Computed values

amorphous In-Zn-O with In:Zn = 2:1, In atom (bonded to 5 O; 3.20 Å from the defect) at an O vacancy (charge +2; the missing O was bonded to 3 In; nearest metals In at 1.9 Å, In at 2.2 Å, In at 2.5 Å, In at 3.0 Å and In at 3.2 Å) by r2SCAN meta-GGA (remark: not checked against measurements; a learned potential made the glass; without the cell's charged background, about 0.2 eV higher per unit of positive charge; with the core hole its sign may differ) -> In 1s binding energy shift in the initial-state approximation, relative to the In mean in the pristine film 0.34 eV, initial-state indium 1s core-electron binding energy minus that of the same atom without the defect -0.16 eV
amorphous In-Ga-O with In:Ga = 2:1, In atom (bonded to 6 O; 3.71 Å from the defect) at interstitial H (charge -1; as H on metal; nearest metals In at 1.9 Å, In at 1.9 Å, Ga at 2.3 Å, In at 3.2 Å and Ga at 3.3 Å) by r2SCAN meta-GGA (remark: not checked against measurements; a learned potential made the glass; usually not the lowest form at this charge; without the cell's charged background, about 0.2 eV higher per unit of positive charge; with the core hole its sign may differ) -> In 1s binding energy shift in the initial-state approximation, relative to the In mean in the pristine film -0.31 eV, initial-state indium 1s core-electron binding energy minus that of the same atom without the defect -0.03 eV